crystal  space group  case  method  remark  result
V2Ir3Al  P4/mmm  -  HSE06  -  near-Fermi-level density of states (DOS, window half-width ≈ 0.4 eV) 0.561 states/eV per atom
VZnInF<sub>6</sub>(11-20) surface  P312  film 10.7 angstroms in thickness  PBEsol  -  surface energy 0.37 J m-2
Al<sub>3</sub>PtRu<sub>2</sub>(101) surface  P4/mmm  film 11.4 angstroms in thickness  HSE06  doubtful  near-Fermi-level density of states (DOS, window half-width ≈ 0.2 eV) 0.259 states/eV per atom
CuInO3  R3m  (11-20) surface, 6.8 Å film  r²SCAN  -  electron affinity χ 5.59 eV
Zn<sub>3</sub>Sr<sub>4</sub>F<sub>14</sub>  P-62m  sulfur-on-fluorine substitution (site 4 of 4), substitution level 1/28  r²SCAN  -  lattice parameter a 6.830 Å; unit-cell edge length c 7.208 Å; average distance from the dopant site to its 3 nearest neighbors 2.229 Å; atomic volume change ΔΩ/Ω<sub>0</sub> 3.319 %
In<sub>2</sub>Zn<sub>2</sub>S<sub>5</sub>  R3m  cadmium-on-zinc substitution (site 1 of 2), substitution level 1/8  vdW-DF3-opt1  -  substitutional energy 0.43 eV
Ca4Ir4Ga2SiGe  I4mm  -  HSE12  -  volume 20.6 Å³/atom
Au<sub>6</sub>SrBa<sub>2</sub>  P6/mmm  -  r2SCAN+SOC  doubtful: it includes the strain energy of another functional's geometry  E<sub>f</sub> -0.78 eV atom⁻¹